Simulation summary

ordered Ga₀.₅Al₀.₅N (space group P3m1), ε_biax = -1% in the (0001) plane by DFT-PBEsol (remark: without LO-TO splitting) => highest optical phonon frequency at Γ 709 1/cm
ordered Hf₀.₅Zr₀.₅Se₂ (space group Cmmm) by DFT-r2SCAN => mass density 6.168 g/cc, mean nearest-neighbour distance 2.633 angstrom, unit-cell parameter a 9.049 angstrom, unit-cell parameter b 9.057 angstrom, c-axis length 3.847 angstrom, avg. NN distance at the Se site (3 neighbors) 2.665 angstrom
ruthenium (Ru), ε_biax = -0.5% in the (0001) plane by DFT (LDA) => average DOS within approximately ±0.2 eV of the Fermi level 0.758 states/eV per atom, ⟨vF⟩ 7.105 10⁵ m/s
Ag₂In₃ (space group C2/m), under an applied pressure of 0.5 GPa by DFT-PBEsol => cell volume per atom 20.9 Å³/atom
C₂N₂NbTi₅ (space group C2) by revTPSS => average DOS within approximately ±0.2 eV of the Fermi level 0.605 states/eV per atom
InGaN2 (space group P3m1), -1.5% uniaxial strain along [1-100] by DFT-PBEsol => energy difference ΔE with respect to the unstrained lattice 1.868 meV/atom, uniaxial stress σ (positive in tension) -2.898 GPa
Co₃F₈Li₂ (space group R-3m) by DFT (LDA) => largest single-site spin moment (m_max) 2.599 μ_B
Heusler Co₂FeSi by DFT-r2SCAN (remark: doubtful) => average DOS within approximately ±0.2 eV of the Fermi level 0.170 states/eV per atom, spin polarisation near the Fermi level 68.34 %